- Mg2Ga2Te5 (P-3m1, no. 164), carriers: electrons, per-atom: 0.05: r²SCAN Tc at 0.05 e/atom electron doping (r2SCAN) 1.9 K, superconducting Tc from an anisotropic r2SCAN calculation with 0.05 extra electrons/atom 1.9 K, r2SCAN electron-phonon coupling constant λ at a doping of 0.05 electrons per atom 0.58, r2SCAN logarithmically averaged phonon energy ħω_log with 0.05 added electrons per atom 8.5 meV
- Zn3BeSe4 (I-42m, no. 121), carriers: electrons, per-atom: 0.05: r²SCAN Tc at 0.05 e/atom electron doping (r2SCAN) 1.7 K, superconducting Tc from an anisotropic r2SCAN calculation with 0.05 extra electrons/atom 1.8 K, r2SCAN electron-phonon coupling constant λ at a doping of 0.05 electrons per atom 0.53, r2SCAN logarithmically averaged phonon energy ħω_log with 0.05 added electrons per atom 11.2 meV